Computed values

When the (001) surface plane of Au-Ag compound Au₂Ag₃ [C2/m] (13.6 Å film) is calculated with DFT-r2SCAN, the vacuum work function is 4.2 eV.

We ran HISS on a (112̄0)-oriented Sb1 Sc2 Te1 surface [R3̄m] (6.2 Å film) and found that its DOS near EF (about ±0.2 eV) is 0.346 states/eV per atom.

We ran optPBE-vdW on Co_Ni in strontium nickel copper antimonide (Sr₂NiCuSb₂) [P6̄m2] (1 in 4) and found that its near-EF spin polarization is -22.38 %, its total magnetization of the cell is 1.555 μB and its highest spin moment of any atom is 1.315 μB.

When Al_Sn in hafnium tin telluride (HfSnTe₄) [P3m1] (1 in 4) is calculated with DFT (LDA), the DOS near EF (about ±0.4 eV) is 0.408 states/eV per atom.

We ran HISS on a (010)-oriented As1 Rh1 S1 surface [Pca2₁] (5.8 Å film) and found that its computed min. direct gap is 1.184 eV.

When Ni_Ag in Mn-Au-Ag compound MnAu₂Ag [I4̄m2] (1 in 9) is calculated with DFT-r2SCAN, the DOS near EF (about ±0.4 eV) is 0.334 states/eV per atom, the near-EF spin polarization is -20.91 %, the total magnetization of the cell is 40.48 μB and the highest spin moment of any atom is 4.391 μB.

We ran rev-vdW-DF2 on Mo2 S1 Se7 Sn2 [Pm] and found that its ΔEf is -0.3 eV atom⁻¹.

We ran mBEEF on B1 Ge1 Na1 O4 [I4̄] and found that its conduction-band effective mass is 0.53 m0.

We ran DFT-HSE06 on the (100) surface plane of Pt-Ag-Zn compound Pt₂AgZn₂ [P4/mbm] (3.7 Å film) (remark: doubtful: it includes the strain energy of another functional's geometry) and found that its surface energy σ is 1.4 J m-2.

When a (112̄0)-oriented Cl3 Li6 N1 surface [P3̄m1] (3.6 Å film) is calculated with DFT-PBEsol, the ionization potential is 3.1 eV.

We ran PET-OMat-S (machine-learned potential) on Ba2 Hf1 S2 Se2 [I4/mmm] and found that its ΔEf is -1.9 eV atom⁻¹.

We ran TM on the (11-20) surface of CaAg2S2 [P-3m1] (4.1 Å film) and found that its CBM depth below vacuum is 3.4 eV.

We ran r2SCAN+rVV10 on the (112̄0) surface plane of Ti-Nb-Al compound TiNbAl [P6₃/mmc] (9.2 Å film) and found that its vacuum work function is 4.6 eV.

We ran rev-vdW-DF2 on HgTcF6 [C2/m] and found that its DOS near EF (about ±0.4 eV) is 0.857 states/eV per atom.

When Hf_Co (site 1 of 2) in C14 TaCo₂ [P6₃/mmc] (1 in 24) is calculated with DFT-r2SCAN (remark: doubtful: two programs disagree under PBEsol), the total magnetization of the cell is 34.94 μB.

We ran PET-OMAD-S (machine-learned potential) on Sb_Te (site 2 of 2) in Ge4 Se1 Te3 [Cm] (1 in 9) and found that its substitutional energy is 0.5 eV.

We ran PET-MAD-S 1.6 (machine-learned potential) on neutral Scᵢ in Sc-Pt-Zn compound ScPt₂Zn [P6₃/mmc] (32-atom cell, from the pure elements) and found that its defect formation enthalpy ΔHf is -0.9 eV.

We ran DFT (LDA) on Br_Cl in Cl1 I1 Nb1 Se2 [P1̄] (1 in 6) and found that its computed largest energy gap near the Fermi level is 0.865 eV and its computed HOMO-LUMO energy gap ΔEHL is 0.865 eV.

We ran DFT-r2SCAN on In2GaPAs2 [P3m1] and found that its lattice parameter along the a axis is 4.166 Å and its unit cell dimension c is 20.48 Å.

When a (101)-oriented Fe1 O1 Pd1 Te1 surface [P4/nmm] (7.0 Å film) is calculated with DFT-r2SCAN (remark: doubtful), the surface energy σ is 0.8 J m-2.

When CrB-type scandium monosilicide is calculated with r2SCAN-L, the DOS near EF (about ±0.4 eV) is 0.530 states/eV per atom.

We ran DFT-HSE06 on Pb_Ga in niobium gallium carbide MAX phase (1 in 8) and found that its DOS near EF (about ±0.4 eV) is 0.326 states/eV per atom.

We ran PET-OMat-S (machine-learned potential) on cobalt platinum boride (CoPtB₂) [C2/m] and found that its ΔEf is -0.1 eV atom⁻¹.

We ran PET-OMAD-S (machine-learned potential) on Zn substituting for Al in HfTiAl4 [F-43m] (1 in 32) and found that its substitutional energy is -0.1 eV.

We ran MS0 on the (112̄0) surface plane of hafnium titanium niobium nitride (HfTiNbN₃) [P3m1] (9.3 Å film) and found that its vacuum work function is 3.0 eV.

When Sb_Si in Cs1 H6 K1 Si1 [F4̄3m] (1 in 8) is calculated with DFT-HSE06, the substitutional energy is 3.4 eV.

When the (11-20) surface of SrAl2 [P6/mmm] (9.3 Å film) is calculated with DFT-PBEsol, the vacuum work function is 3.7 eV.

When silver cadmium lead telluride (Ag₂CdPbTe₄) [Fmm2] is calculated with DFT (LDA), the computed E_gap is 0.0 eV.

We ran DFT-r2SCAN on a neutral F interstitial in ScInCrF6 [C2] (27-atom cell, from the pure elements) and found that its defect formation enthalpy ΔHf is -4.3 eV.

We ran DFT-PBEsol on Mg substituting for Zn in HfCuZn [P31m] (1 in 9) and found that its DOS near EF (about ±0.4 eV) is 0.633 states/eV per atom.

When the Co-Pd-Pt-Mn compound Co₄Pd₂PtMn₂ [C2/m] is calculated with DFT-r2SCAN (remark: doubtful: it includes the strain energy of another functional's geometry), the ΔEf is -0.1 eV atom⁻¹.

When Ba1 Si1 Sn1 Sr1 Zn2 [P3m1] is calculated with MACE-MPA-0 (machine-learned potential), the ΔEf is -0.4 eV atom⁻¹.